Computed values

| Formula | Space group | System | Method | Remark | Result |
|---|---|---|---|---|---|
| SiO2-covered Si(001) (model #2) | - | Si atom (bonded to 3 Si at 2.28 to 2.35 Å; 0.0 Å from the defect's centre; 1.2 Å into the Si from the interface) at a Si dangling bond (backed by three Si, a centre of the Pb family) (charge -1; 1.2 Å into the Si from the interface) in a stack | HSE | one small model of the interface | intrinsic-atomic-orbital (IAO) charge of Si (ground state) -0.39 e |
| wurtzite AlN | P63mc | vacancy of N next to interstitial H, charge 0, Cs symmetry, local vibrational mode: the 2nd highest of 3, a bend or wag of H across its bonds to Al and Al | HSE06 at r²SCAN's lattice | - | harmonic wavenumber 1141 cm-1 |
| amorphous Al2O3 with 7.2 OH per nm² | - | reaction O-H* + MoCp2H2 → O-MoH2(C5H5)* + CpH (MoCp2H2 = bis(cyclopentadienyl)dihydridomolybdenum) at a full inhibitor layer of (dimethylamino)trimethylsilane (bound by SiMe3(NMe2) + H* → SiC3H9* + C2H7N; 2.7 per nm²), less one molecule per cell,, 1.11 nm² cell | r²SCAN+rVV10 | not checked against measurements; one patch of a glass that a learned potential made; the slab has a lower form | transition-state energy (relative to the separated reactants) 1.40 eV; activation barrier (from the adsorbed state) 2.28 eV; shift of the transition-state energy by the inhibitor (inhibited less uninhibited surface, each at its best site) 0.79 eV; reaction energy (from the separated reactants to the adsorbed products) 0.55 eV; reaction energy (from the separated reactants to the separated products) 0.72 eV |
| tetragonal KNbO3(001) film (space group P4mm) between two short-circuited VO2-terminated SrVO3(001) electrodes | - | 17 cation planes thick, ending in KO, cubic perovskite SrVO3 strained to fit the film, abrupt single-domain model, planes counted from the interface that the polarization points away from | r²SCAN+rVV10 | not checked against measurements | density of states at the Fermi level in cation plane 13 0.00015 per eV per cation; density of states at the Fermi level in cation plane 14 0.021 per eV per cation; density of states at the Fermi level in cation plane 15 0.00069 per eV per cation; density of states at the Fermi level in cation plane 16 0.11 per eV per cation; density of states at the Fermi level in cation plane 17 0.0034 per eV per cation |
| B + Zn system (two neutral atoms in free space) | - | spin treatment: unrestricted, state: lowest found | scalar-relativistic r²SCAN | - | expectation value of S² (0.35 Å apart) 0.76; expectation value of S² (0.4 Å apart) 0.76; expectation value of S² (0.45 Å apart) 0.76; expectation value of S² (0.5 Å apart) 0.76; expectation value of S² (0.6 Å apart) 3.75; expectation value of S² (0.7 Å apart) 3.75 |
| zinc-blende GaAs | F-43m | As monovacancy neighboring a H interstitial defect, charge 0, atom: As with 4 Ga at 2.41 to 2.49 Å, 4.0 Å from the defect | HSE06 ΔSCF on r²SCAN geometries | such values missed their lab check; one k-point can split like atoms by about 0.3 eV | core-level As 3d binding-energy shift (relative to the perfect crystal) 0.20 eV |
| splitting of surface-bound Mo(NH2)Cl5 into surface-bound Mo(NH2)Cl4 and one chlorine adatom on the (001) face of beta-Mo2N terminated by molybdenum and nitrogen | - | - | rev-vdW-DF2 | this method puts whole depositions too far uphill | reaction energy (each species adsorbed separately) -3.07 eV |
| Ru | P63/mmc | Br trapped at a vacancy, Br next to 12 Ru, including the vacancy's formation, Br taken from HBr with release of H2 | r²SCAN+rVV10 on rescaled r²SCAN geometries | not checked against measurements | solution energy (without zero-point energy) 4.45 eV; solution energy (with zero-point energy from r2SCAN) 4.44 eV |
| ligand-transfer intermediate in the gas-phase reaction CoCl2 + BH3 → CoHCl + BH2Cl | - | quartet, with both the old and the new bonds | ωB97X-D3(BJ) | - | B-Cl distance (bond that the reaction forms) 1.94 Å; B-Cl Mayer bond order (bond that the reaction forms) 0.80 |
| a Si dangling bond (backed by two Ge and one O) near the interface of HfO2/SiO2 on Si0.75Ge0.25(001) strained to Si | - | 0.4 Å into the Si0.75Ge0.25 from interface 4, the lower (001) face of Si0.75Ge0.25 against SiO2, total charge 0, reaction: Si-H + H′2 → Si-H′ + HH′ | HSE06 + transition-state theory with a kT/h prefactor | one path at one site in one model; this method missed its lab check | log10 of the zero-point-corrected reverse rate per second (at 125 °C) -16.3; log10 of the zero-point-corrected reverse rate per second (at 400 °C) -4.2 |
| Si(111) surface with all other sites capped by H | - | band of the Si-Si stretch of SiH bonded to two Cl and Si (mixed with the motion of the slab's own bonds; symmetric Si-Cl stretch of Cl bonded to Si; one mode per cell) at the reacting site after the step SiH2Cl2(g) → SiHCl2* + H* (at two neighbouring top atoms (bare Si and bare Si)), 1.2 nm² supercell | GGA-PBEsol | the product may have lower forms | mean length of the stretching bonds 2.343 Å |
| Si–N bond rupture upon HF attack on the silicon nitride model compound Si(NH2)2(OH)-NHSiH3 in aqueous media | - | microsolvated by 3 extra waters, 1 mol/L etchant, associative route | PBE0-D3(BJ)/SMD//B3LYP-D4 | this method missed its lab check | Gibbs energy of the reactant complex relative to the separated reactants (25 °C) -11.2 kJ/mol; Gibbs energy of the first transition state relative to the separated reactants (Si-O forms, 25 °C) 22.1 kJ/mol; Gibbs energy of the first intermediate relative to the separated reactants (adduct, 25 °C) -1.5 kJ/mol; Gibbs energy of the second intermediate relative to the separated reactants (adduct, 25 °C) -10.9 kJ/mol; Gibbs energy of the third transition state relative to the separated reactants (3 H transfers, 25 °C) 5.0 kJ/mol; Gibbs energy of the third intermediate relative to the separated reactants (adduct, 25 °C) -48.9 kJ/mol |
| HfZrO4 | Pc | O monovacancy neighboring a H interstitial defect, polar orthorhombic phase, Hf and Zr in alternate (001) planes, charge -2, spin 1/2, on the O site with 1 Hf and 2 Zr at a mean 2.11 Å, about C1 symmetry, nucleus: Hf with 7 O at 2.05 to 2.24 Å, 3.55 Å from the atom with the most spin | PBEsol on HSE06 geometries | - | net spin on the atom (in its Voronoi cell) 0.003 electrons |
| gaseous Si(OMe)2 | - | name: dimethoxosilicon | ωB97M-V without VV10//ωB97X-D3(BJ) | not checked against measurements | mean static electronic polarizability 9.55 Å³ |
| amorphous-phase InGaZnO4 | - | In atom (bonded to 6 O; 3.15 Å from the defect) at interstitial H (charge +1; as a hydroxyl; nearest metals Ga at 2.4 Å, Zn at 2.5 Å, Zn at 2.7 Å, Zn at 2.8 Å and Ga at 3.0 Å) | HSE06 on r²SCAN geometries | such values missed their lab check, which had only other elements; a learned potential made the glass | quadrupole coupling C_Q of ¹¹⁵In -95 MHz |
| gas-phase reaction e + TiCl(NH3) → NH3⁺ + TiCl + 2e | - | - | r²SCAN-D4//ωB97X-D3(BJ) | not checked against measurements; a ground state's spin is unsure | thermochemical threshold energy at 0 K 11.06 eV |
| beta-Si3N4 | - | Mg substituting for Si, net spin moment: 1 μB for charge -1, 0 μB for charge -2 | HSE | - | mass-weighted displacement ΔQ between the charge states (-1/-2) 1.06 amu^½ Å; largest displacement of an atom between the charge states (-1/-2) 0.10 Å |
| surface reaction CH3(a) → CH2(a) + H(a) on the N termination of ε-TaN(10-11) | - | - | r²SCAN+rVV10//rev-vdW-DF2 | not checked against measurements | reaction energy (each species adsorbed separately) -0.64 eV |
| (-112) TB in β-Ga2O3 | - | - | HSE | not checked against measurements | work of separation 1.36 J/m² |
| gas-phase EI fragmentation pathway TiF2(OH) + e⁻ → [TiF2]⁺ + OH + 2e⁻ | - | - | PBE0-D3(BJ)//ωB97X-D3(BJ) | not checked against measurements | thermochemical threshold energy at 0 K 12.94 eV |
| gaseous SnH(NH2)3 | - | name: triamidohydridotin | ωB97M-V without VV10//ωB97X-D3(BJ) | - | dipole moment 1.02 D |
| anatase TiO2 with 1 Hf for Ti in 8 formula units | - | (101) film at -2% biaxial strain, space group Cm, the ideal anatase cell's axes | r²SCAN+rVV10 | this method missed its lab check; r2SCAN+rVV10 missed a lab check of how strain shifts anatase's soft mode | soft-mode frequency along a 201 cm-1; soft-mode frequency along b 138 cm-1; soft-mode frequency along c 312 cm-1; soft-mode share of the ionic permittivity along a 0.20; soft-mode share of the ionic permittivity along b 0.13; soft-mode share of the ionic permittivity along c 0.31 |
| Ni5Al3 | Cmmm | Ni vacancy, the 4h Ni site, with the a axis shorter than b | PBEsol + defect scattering theory | not checked against measurements | residual resistivity in the dilute limit (averaged over directions) 17.6 μΩ cm per at.% |
| aqueous [Zn(NH3)3(H2O)3]²⁺ | - | octahedral, singlet | ωB97M-V/SMD//B3LYP-D4 with 12 explicit outer waters | - | total intrinsic atomic orbital charge on the outer waters 0.31 e |